First-principles data

| compound | space group | case | method | remark | result | experimental value |
|---|---|---|---|---|---|---|
| CoNiCu | Imm2 | +3.6% shear strain between [010] and [100] | PBE | - | magnetization M 0.76 Bohr magnetons per atom | - |
| TiTa | Cmmm | - | EAM (force field) | - | lowest q = 0 optical phonon frequency ν_opt (minus sign if imaginary) 73.66 1/cm | - |
| ZnCdSSe | Pm | +1% uniaxial strain along [010] | r2SCAN | - | harmonic mean of the directional hole effective masses 0.340 m₀; strain energy Es 0.439 meV/atom; uniaxial stress (tension positive) 0.662 GPa | - |
| WSb | P6_3/mmc | - | revTPSS | - | calculated band-gap energy 0.00 eV | - |
| ordered NiGe0.4Si0.6 | P4/mmm | - | SevenNet-0 (machine-learned potential) | doubtful: it relaxed to a cell whose proportions differ from the given one's by over 8% | elastic stiffness constant C44 4.05 GPa | - |
| KS | P-62m | - | SCAN | - | calculated band-gap energy 1.76 eV | - |
| ordered PdCoGe0.5Si0.5 | P-6m2 | - | r2SCAN | not the ground state | calculated band-gap energy 0.00 eV | - |
| MoWS2Te2 | P-6m2 | +1.5% biaxial strain in the (0001) plane | PBE+D3(BJ) | - | (0001) out-of-plane strain -0.562 % | - |
| Ba2HfMnO6 | P4/mmm | - | SevenNet-l3i5 (machine-learned potential) | not the ground state; without LO-TO splitting | highest phonon wavenumber at q = 0 (without LO–TO splitting) 667 1/cm | - |
| TiFePdSi2 | I-4m2 | - | PET-OMat-S (machine-learned potential) | - | elastic stiffness constant C44 52.56 GPa; νH 0.342; longitudinal wave velocity of the polycrystalline aggregate 6.204 km/s; S-wave velocity of the polycrystalline material 3.042 km/s; Debye characteristic temperature from elastic data 419.9 K | - |
| RuSi | P2_13 | on the lattice of FeSi | r2SCAN | - | lowest q = 0 optical phonon frequency ν_opt (minus sign if imaginary) 215.2 1/cm | - |
| Sn3Ge3N8 | R3 | +1.6% biaxial strain in the (0001) plane | PBE | - | strain energy Es 5.157 meV/atom; mean biaxial stress (tension positive) 3.999 GPa | - |
| WTi3O8 | C222 | -1.5% biaxial strain in the (010) plane | PBEsol | - | magnetization M 0.12 Bohr magnetons per atom | - |
| InAlGa2N3P | Pm | -3% biaxial strain in the (001) plane | r2SCAN | - | strain energy Es 23.63 meV/atom; mean biaxial stress (tension positive) -8.984 GPa | - |
| ZnAl2Se4 | Fmm2 | - | PBE | - | ΔE vs. I-4 order 8.987 meV/atom | - |
| BaPbTi2O6 | P4mm | - | MACE-MPA-0 (machine-learned potential) | - | E_f -2.84 eV/atom | - |
| HfTiO4 | Pc | - | r2SCAN | - | calculated band-gap energy 3.37 eV | HfTiO4 (orthorhombic, Pbcn): optical gap 3.42 eV (nanostructure, nanocrystalline sputtered film, allowed indirect transition, optical transmission) |
| BaSr2Hf3O9 | P-3m1 | - | PBE | - | electron effective mass m* 0.47 m₀ | - |
| ordered Hf0.25Ti0.75O2 | Cm | at 10 GPa | GFN1-xTB (tight binding) | doubtful | harmonic mean of the directional hole effective masses 2.636 m₀ | - |
| InY3Al2N6 | P3m1 | - | PBEsol | - | average volume per atom 14.9 Å^3/atom | - |
| In3As2Sb | I-4m2 | - | LDA | - | lowest q = 0 optical phonon frequency ν_opt (minus sign if imaginary) 41.27 1/cm | - |
| WSiC2 | P6_3mc | - | r2SCAN | - | average volume per atom 11.7 Å^3/atom | - |
| Lu4Ag2LiCuS8 | Cm | - | PBEsol+D3(BJ) | - | calculated minimum vertical band gap 1.682 eV | - |
| AgCrSeTe | R3m | at 8 GPa | RPBE | - | magnetization M 0.75 Bohr magnetons per atom | - |
| CuZr2 | I4/mmm | - | r2SCAN | - | electronic density of states near the Fermi level (within about 0.2 eV) 0.553 states/eV per atom; average vF 4.148 10⁵ m/s | - |
| ordered Hf0.25Zr0.25Ti0.5O2 | P422 | -3% uniaxial strain along [110] | PBEsol | - | average volume per atom 10.2 Å^3/atom | - |
| LaYAu2Bi4 | P4mm | -2% uniaxial strain along [100] | PBEsol | - | electronic density of states near the Fermi level (within about 0.2 eV) 0.387 states/eV per atom; strain energy Es 1.557 meV/atom; uniaxial stress (tension positive) -1.103 GPa | - |
| TaW | Cmmm | - | PBEsol | - | cell length a 3.206 angstrom; b-axis lattice constant 4.573 angstrom; unit-cell edge length c 4.508 angstrom; mass per unit volume 18.33 g/cm³; nearest-neighbor distance averaged over all atoms 2.766 angstrom; smallest first-neighbour distance of tantalum 2.766 angstrom | - |
| hcp Cu | P63/mmc | +3% uniaxial strain along [11-20] | LDA | without LO-TO splitting | highest phonon wavenumber at q = 0 (without LO–TO splitting) 272 1/cm | - |
| LiNaO | P4/nmm | -1.6% biaxial strain in the (001) plane | GW (G0W0 from LDA) | - | calculated minimum vertical band gap 6.103 eV | - |
| ordered GeSe0.5Te0.5 | P3m1 | - | HSE06 | - | calculated minimum vertical band gap 0.664 eV | - |
| ordered Si1.5Ge0.5C | P3m1 | - | rev-vdW-DF2 | - | E_f 0.11 eV/atom | - |